{"compound": "(11-20) GaAl3P3As surface", "space_group": "#156", "system": "9.7 Å thick", "method": "r²SCAN+D4", "remark": "doubtful: it includes the strain energy of another functional's geometry", "surface energy [J/m²]": 0.97}